DFT results

## TlLuTe2 (space group P63/mmc)
PBEsol results
lowest ω_opt(Γ) (< 0 if imaginary): 29.42 1/cm

## C12H16Cl4N2O6Pt (space group P-1), at 4 GPa
r²SCAN+SOC results
electron effective mass: 1.55 m_e

## Mo4Au3O12 (space group Im-3), +2% biaxial strain in the (001) plane, other dimensions held
PBEsol results
density of states N(E) averaged over approximately EF ± 0.4 eV: 0.318 states/eV per atom
E_strain: 14.24 meV/atom
mean biaxial stress (tension positive): 9.655 GPa

## Se (space group P21)
HSE06+D3(BJ) results
theoretical E_gap: 0.8 eV
measured: Se (grey (trigonal), P3121): band gap 1.8 eV

## ZrTaSi (space group P-62m)
r2SCAN results
density of states N(E) averaged over approximately EF ± 0.2 eV: 0.895 states/eV per atom

## Li₂SnF₆ (space group P-31m)
RPA@r²SCAN results
remark: doubtful: it includes the strain energy of another functional's geometry
formation energy: -2.9 eV atom⁻¹

## Nb₂Co₃Cu (space group R-3m), -2% (10-10) biaxial strain
HSE06 results
theoretical E_gap: 0.0 eV

## HgWF₆ (space group R-3)
PBEsol results
formation energy: -2.3 eV atom⁻¹

## TaCo (space group Pmma)
r²SCAN+rVV10 results
theoretical E_gap: 0.0 eV

## Ba₂NiAl (space group R3m)
MACE-MPA-0 (machine-learned potential) results
C44: 3.56 GPa
Voigt-Reuss-Hill Poisson ratio ν_VRH: 0.345
longitudinal wave speed cL in a polycrystal: 2.275 km/s
vt (polycrystal): 1.107 km/s
Debye temperature ΘD from the average sound velocity: 108.9 K

## Hf6NO (space group R-3)
r2SCAN results
a-axis lattice constant: 5.560 Å
lattice parameter c: 15.46 Å
density: 13.25 g/cc
avg. NN distance rNN: 2.225 Å
shortest center-to-vertex distance in the O coordination polyhedron: 2.255 Å
longest O bond length in the first coordination shell: 2.255 Å

## Zr₂Au₄Ag₃ (space group C2/m)
r²SCAN+SOC results
density of states N(E) averaged over approximately EF ± 0.2 eV: 0.393 states/eV per atom

## CePt₂Zn₃ (space group P6/mmm)
PBEsol+SOC results
magnetic moment: 0.0 μB per atom

## Ta₃N₅ (space group Cmcm), -1.5% axial strain in the [100] direction
HSE06@PBE results
theoretical Eg (direct): 2.696 eV

## Y₂ReRu₂ (space group Immm)
PBEsol results
remark: without LO-TO splitting
maximum zone-center phonon frequency (no LO-TO splitting): 219 1/cm

## β-O (space group R-3m)
HSE06+D3(BJ) results
theoretical E_gap: 4.5 eV

## In₃Al₄P₄Bi₃ (space group R3m), using the In₃Al₄P₄Sb₃ cell parameters
HSE06 results
theoretical E_gap: 0.0 eV

## Ta₈Nb₂Pt (space group C2/m)
PET-OMat-S (machine-learned potential) results
formation energy: -0.1 eV atom⁻¹

## Sn4Ge7C5 (space group Pm)
SOGGA results
remark: doubtful: it includes the strain energy of another functional's geometry
formation energy: 0.5 eV atom⁻¹

## MgAl₂PbO₆ (space group R3)
PBEsol results
harmonic mean of the directional hole effective masses: 1.662 m_e
Voigt–Reuss–Hill shear modulus: 100.5 GPa
Young's modulus (Voigt–Reuss–Hill average): 253.4 GPa
C11: 351.7 GPa
C12: 137.9 GPa

## MnCo₂Zn₃ (space group Cmmm)
MACE-MPA-0 (machine-learned potential) results
volume per atom: 13 Å³ per atom

## Co₇PtNi₂ (space group P3m1)
MACE-MPA-0 (machine-learned potential) results
C44: 74.10 GPa
Voigt-Reuss-Hill Poisson ratio ν_VRH: 0.298
longitudinal wave speed cL in a polycrystal: 5.603 km/s
vt (polycrystal): 3.003 km/s
Debye temperature ΘD from the average sound velocity: 440.9 K

## Ba₂AgAu₄Sb₃ (space group P-4m2)
HSE06 results
density of states N(E) averaged over approximately EF ± 0.2 eV: 0.226 states/eV per atom

## GaSF (space group Amm2)
r²SCAN+D3(BJ) results
theoretical Eg (direct): 2.601 eV